compound & symmetry & functional & magnetization M [μ_B/atom] \\
\hline
Co$_{2}$IrAl$_{3}$ & P4/mmm & LDA & 0.00 \\